Si dangling bond (backed by three N) after H addition, near the interface of Si3N4 on the polar faces of Al0.25Ga0.75N, 5.1 Å into the amorphous Si3N4 from interface 2, the N face, (000-1), of Al0.25Ga0.75N against Si3N4; DFT-r2SCAN (remark: one site in one model; a lower structure may be missing; not checked against measurements); binding energy relative to an isolated H atom with the Fermi level at midgap of Al0.25Ga0.75N (positive = bound): 4.02 eV; E_bind(H) (isolated-atom reference, exothermic positive, E_F = E_CBM of Al0.25Ga0.75N): 3.77 eV
S on N's site with added H near the interface of Si3N4 on the polar faces of GaN, 3.9 Å into the GaN from interface 1, the Ga face, (0001), of GaN against Si3N4; HISS (remark: one site in one model; not checked against measurements); energy required to remove the H atom to a free neutral atom at fixed defect charge +1: -0.32 eV; E_bind(H) (relative to the isolated atom, ε_F at the VBM of GaN, positive if exothermic): 3.40 eV; binding energy relative to an isolated H atom with the Fermi level at midgap of GaN (positive = bound): 1.37 eV; E_bind(H) (isolated-atom reference, exothermic positive, E_F = E_CBM of GaN): 1.21 eV
Ga dangling bond with three N back-bonds plus an added H atom near the interface between HfO2 and GaN(0001), 0.7 Å into the GaN from interface 1, the Ga face, (0001), of GaN against HfO2; DFT-r2SCAN (remark: one site in one model; a lower structure may be missing; a form with H as a separate proton is probably lower; not checked against measurements); energy required to remove the H atom to a free neutral atom at fixed defect charge 0: 3.54 eV; E_bind(H) (relative to the isolated atom, ε_F at the VBM of GaN, positive if exothermic): 1.35 eV
Si dangling bond (backed by two Si and one Ge) with added H near the interface of nitrided SiO2 on Si0.75Ge0.25(110) strained to Si, 0.7 Å into the Si0.75Ge0.25 from interface 1; HISS (remark: one site in one model; a lower structure may be missing; the same calculation in HSE06 missed its lab check); energy required to remove the H atom to a free neutral atom at fixed defect charge 0: 3.49 eV; E_bind(H) (relative to the isolated atom, ε_F at the VBM of Si0.75Ge0.25, positive if exothermic): 3.49 eV; binding energy relative to an isolated H atom with the Fermi level at midgap of Si0.75Ge0.25 (positive = bound): 3.49 eV; E_bind(H) (isolated-atom reference, exothermic positive, E_F = E_CBM of Si0.75Ge0.25): 3.35 eV
(V_O + H) near the interface of β-Ga2O3(-201) with overlying amorphous SiO2, 1.0 Å into the β-Ga2O3 from interface 1; HISS (remark: one site in one model; a nearby site is lower; a lower state of another sort isn't counted; the passivant doesn't stay bonded at the defect; includes a wider rearrangement of the stack; its depth differs with its charge; not checked against measurements); binding energy (positive if bound) relative to a free H atom (Fermi level at the VBM of β-Ga2O3): 7.38 eV; binding energy (positive if bound) relative to a free H atom (Fermi level at mid-gap of β-Ga2O3): 4.71 eV
C_O-H complex near the a-SiO2/a-InGaZnO4 interface, 1.7 Å into the amorphous InGaZnO4 from interface 1; DFT-HSE06 (remark: one site in one model; includes a wider rearrangement of the stack; an unsure charge correction; its depth differs with its charge; the passivant doesn't stay bonded at the defect; a nearby site is lower; a lower state of another sort isn't counted; not checked against measurements); H binding energy with E_F at the valence band edge of a-InGaZnO4 (free-atom reference, positive = bound): 5.44 eV; detachment energy of hydrogen as a free atom when the Fermi level lies at midgap of amorphous InGaZnO4: 4.13 eV; E_bind of H (isolated-atom reference, positive = stable against loss of the atom), E_F at the amorphous InGaZnO4 CBM: 2.82 eV
oxygen vacancy with incorporated hydrogen near the interface between amorphous HfO2 and the amorphous Al2O3 beneath it, 0.1 Å into the amorphous Al2O3 from interface 1; DFT-r2SCAN (remark: one site in one model; the defect moves or rebonds away from this site; a lower structure may be missing; the passivant doesn't stay bonded at the defect; its depth differs with its charge; not checked against measurements); H binding energy with E_F at the valence band edge of a-HfO2 (free-atom reference, positive = bound): 4.48 eV; detachment energy of hydrogen as a free atom when the Fermi level lies at midgap of amorphous HfO2: 2.26 eV
N on O's site with added H near the interface of amorphous Al2O3 on β-Ga2O3(-201), 1.1 Å into the β-Ga2O3 from interface 1; DFT-r2SCAN (remark: one site in one model; not checked against measurements); energy required to remove the H atom to a free neutral atom at fixed defect charge 0: 4.15 eV; binding energy (positive if bound) relative to a free H atom (Fermi level at mid-gap of β-Ga2O3): 4.15 eV; binding energy (positive if bound) relative to a free H atom (Fermi level at the CBM of β-Ga2O3): 3.29 eV
an O vacancy with added H near the interface of amorphous HfO2 on amorphous SiO2, 0.8 Å into the amorphous SiO2 from interface 1; DFT-r2SCAN (remark: one site in one model; includes a wider rearrangement of the stack; not checked against measurements); energy required to remove the H atom to a free neutral atom at fixed defect charge -1: 4.26 eV; E_bind of H (isolated-atom reference, positive = stable against loss of the atom), E_F at the amorphous HfO2 CBM: 3.04 eV
N_O-H complex near the a-Al2O3/a-InGaZnO4 interface, 2.7 Å into the amorphous InGaZnO4 from interface 2; DFT-HSE06 (remark: one site in one model; the defect moves or rebonds away from this site; an unsure charge correction; includes a wider rearrangement of the stack; not checked against measurements); energy required to remove the H atom to a free neutral atom at fixed defect charge +4: 2.91 eV
N vacancy plus H close to the interface between Al2O3 and the (0001) face of Al0.25Ga0.75N, 1.5 Å into the Al0.25Ga0.75N from interface 1, the Ga face, (0001), of Al0.25Ga0.75N against Al2O3; DFT-r2SCAN (remark: one site in one model; the defect moves or rebonds away from this site; not checked against measurements); energy required to remove the H atom to a free neutral atom at fixed defect charge +1: 0.57 eV
near-interface V_O–H complex for a-Al2O3 on SnO(001), 2.7 Å into the SnO from interface 1; HISS (remark: one site in one model; includes a wider rearrangement of the stack; an unsure charge correction; the passivant doesn't stay bonded at the defect; not checked against measurements); energy required to remove the H atom to a free neutral atom at fixed defect charge +1: 2.18 eV
oxygen vacancy with incorporated hydrogen near the interface between amorphous ZrO2 and the amorphous Al2O3 beneath it, 5.2 Å into the amorphous Al2O3 from interface 1; DFT-HSE06 (remark: one site in one model; includes a wider rearrangement of the stack; not checked against measurements); energy required to remove the H atom to a free neutral atom at fixed defect charge +1: 4.37 eV
ordinary Si-Si bond with an additional hydrogen atom close to the interface between SiO2 and fully relaxed Si0.25Ge0.75(001), 0.7 Å into the Si0.25Ge0.75 from interface 2; DFT-r2SCAN (remark: one site in one model; not checked against measurements); energy required to remove the H atom to a free neutral atom at fixed defect charge 0: 1.36 eV; E_bind(H) (relative to the isolated atom, ε_F at the VBM of Si0.25Ge0.75, positive if exothermic): 1.59 eV
N_Si–H complex near the Si(001)/Si3N4 interface, 9.0 Å into the Si from interface 2; DFT-r2SCAN (remark: one site in one model; not checked against measurements); energy required to remove the H atom to a free neutral atom at fixed defect charge +1: 2.60 eV
C on O's site with added H near the interface of amorphous Al2O3 on amorphous InGa3Zn2O8, 1.0 Å into the amorphous InGa3Zn2O8 from interface 1; HISS (remark: one site in one model; includes a wider rearrangement of the stack; the passivant doesn't stay bonded at the defect; an unsure charge correction; not checked against measurements); energy required to remove the H atom to a free neutral atom at fixed defect charge +3: 2.75 eV
Ti_Si–H complex near the Si(001)/Si4O5N2 interface, 3.1 Å into the Si from interface 1; HISS (remark: one site in one model; not checked against measurements); energy required to remove the H atom to a free neutral atom at fixed defect charge 0: 2.38 eV; energy required to remove the H atom to a free neutral atom at fixed defect charge -1: 1.93 eV; E_bind (isolated H atom reference, E_F = E_VBM(Si), > 0 if bound): 2.38 eV; E_bind (isolated H atom reference, E_F = E_V + E_g/2 of Si, > 0 if bound): 2.38 eV; energy gained on binding a free hydrogen atom when the Fermi level lies at the conduction band minimum of silicon: 1.93 eV
N on O's site with added H near the interface of amorphous HfO2 on amorphous InGaZn4O7, 6.7 Å into the amorphous InGaZn4O7 from interface 1; DFT-r2SCAN (remark: one site in one model; includes a wider rearrangement of the stack; an unsure charge correction; its depth differs with its charge; the passivant doesn't stay bonded at the defect; not checked against measurements); energy required to remove the H atom to a free neutral atom at fixed defect charge +5: 3.53 eV; energy required to remove the H atom to a free neutral atom at fixed defect charge +4: 2.45 eV; H binding energy with E_F at the valence band edge of a-InGaZn4O7 (free-atom reference, positive = bound): 4.77 eV
an O vacancy with added H near the interface of HfO2/SiO2 on Si(001) (model 2), 0.8 Å into the amorphous SiO2 from interface 1, the upper (001) face of Si against SiO2; HISS (remark: one site in one model; not checked against measurements); E_bind (isolated H atom reference, E_F = E_VBM(Si), > 0 if bound): 1.89 eV; E_bind (isolated H atom reference, E_F = E_V + E_g/2 of Si, > 0 if bound): 1.19 eV